Calculations on Sn substituting for Ni at the Σ5 (310)[001] symmetric tilt grain boundary in CsCl-type NiAl (1.29 solute atoms per nm²) with RPBE (remark: not checked against measurements) yield a segregation energy from the same sort of site in bulk NiAl (negative if bound) (most stable site) of -1.67 eV.